| crystal | symmetry | theory | result |
|---|---|---|---|
| YbBO2(OH) | P21/c | DFT-r2SCAN | intraband plasma frequency 0.52 eV; root-mean-square Fermi velocity 1.29 ×10⁵ m/s; product of resistivity and mean free path 452 ×10⁻¹⁶ Ω m²; minimum unscreened plasma frequency 0.49 eV; Drude plasma energy (maximum over directions) 0.57 eV; ρ0λ along the best axis 357 ×10⁻¹⁶ Ω m² |
| hexagonal dimanganese phosphide | - | DFT-r2SCAN | intraband plasma frequency 2.53 eV; root-mean-square Fermi velocity 2.55 ×10⁵ m/s; product of resistivity and mean free path 21.7 ×10⁻¹⁶ Ω m²; minimum unscreened plasma frequency 2.44 eV; Drude plasma energy (maximum over directions) 2.69 eV; ρ0λ along the best axis 19.4 ×10⁻¹⁶ Ω m² |
| Sc3P2Te | No. 164 | DFT-r2SCAN | intraband plasma frequency 3.31 eV; root-mean-square Fermi velocity 5.92 ×10⁵ m/s; product of resistivity and mean free path 26.9 ×10⁻¹⁶ Ω m²; minimum unscreened plasma frequency 1.46 eV; Drude plasma energy (maximum over directions) 3.92 eV; ρ0λ along the best axis 19.3 ×10⁻¹⁶ Ω m² |
| Th2U2N7 | Fd-3m | DFT-r2SCAN | intraband plasma frequency 1.41 eV; root-mean-square Fermi velocity 1.38 ×10⁵ m/s; product of resistivity and mean free path 34.9 ×10⁻¹⁶ Ω m² |